pseudomorphic AlAs layer on a GaAs(001) substrate, mean line of the regular As atoms inside the GaAs in a stack
functional: PBEsol on HSE06 geometries
remark: one small model of the interface
standard deviation of the site-resolved initial-state As 3d XPS shifts: 0.01 eV